r²SCAN predicts that C on Al's site in wurtzite AlN (P63mc) (net spin 0 μB at charge +1 and 1 μB at charge 0) (remark: this method missed its lab check) has a transition level above valence band (+1/0) of 3.20 eV and a transition level below conduction band (+1/0) of 1.70 eV. HSE predicts that the complex formed by lithium on the gallium site and sulfur on the oxygen site in beta-gallium oxide (C2/m) (in its lowest form at each charge) (remark: its two charges lie on unlike sites or axes; not checked against measurements) has a transition level above valence band (+2/0) of 2.45 eV, a pressure coefficient of the transition level's height above the valence band (+2/0) of -15 meV/GPa and a pressure coefficient of the transition level's depth below the conduction band (+2/0) of 62 meV/GPa.